Q: What does DFT-r2SCAN give for H interstitial near the amorphous HfO₂/amorphous InGa₃Zn₂O₈ interface (host a-InGa₃Zn₂O₈, depth from interface 2: 3.3 Å, bonded neighbors: 1 O at q = +1, 1 O at q = -1) (remark: one site in one model; one charge is only metastable; includes a wider rearrangement of the stack; the H stays a proton, with its electrons on the stack's own atoms; not converged with the cell's size; its depth differs with its charge; the same calculation in HSE06 missed its lab check)?
A: The ε(+1/-1) − E_VBM, a-InGa₃Zn₂O₈ is 2.73 eV.

Task: estimate the DFT-r2SCAN result for O interstitial near the amorphous Al₂O₃/amorphous InGa₃Zn₂O₈ interface (host a-Al₂O₃, depth from interface 2: 2.9 Å, bonded neighbors: 4 Al at q = +2, 3 Al at q = -2) (remark: one site in one model; a metastable level in HSE06; the glass itself may hold the carrier; the same calculation in HSE06 missed its lab check).
Answer: ε(0/-1) − E_VBM, a-InGa₃Zn₂O₈ 0.97 eV and ε(-1/-2) − E_VBM, a-InGa₃Zn₂O₈ 1.11 eV